Simulation summary

crystal, system, functional, remark, result
amorphous InGaZnO4 (cooled at 270 K/ps), "Zn atom (bonded to 4 O; 3.51 Å from the defect) at interstitial H (charge -1; as H on metal; nearest metals Zn at 1.7 Å, In at 1.9 Å, Ga at 2.9 Å, In at 3.1 Å and Ga at 3.5 Å)", HSE06 on r2SCAN geometries, such values missed their lab check; a learned potential made the glass; usually not the lowest form at this charge; includes a lasting rearrangement of the glass, quadrupole coupling C_Q of ⁶⁷Zn 19.4 MHz
α-cristobalite SiO2(101) surface with 4.9 single silanol groups per nm², "Si atom (in Cl4H2NSi2; bonded to N, Cl and Si, and to O of the surface) of the adsorbed product of the step O-Si(SiCl3)Cl2* + NH3 → O-Si(SiCl3)Cl(NH2)* + HCl (earlier: Si2Cl6 binds at O-H and loses Cl as HCl; SiCl3 = trichlorosilyl), coverage = 0.61/nm2", HSE06 ΔSCF on r2SCAN+rVV10 geometries, "its lab check passed, but had no case like this; the product may have lower forms", "core-level Si 2p3/2 binding energy (from the vacuum level of the adsorbate-free surface, calibrated to one measured line) 108.26 eV; core-level Si 2p3/2 binding-energy shift (relative to the substrate's own line) -0.43 eV"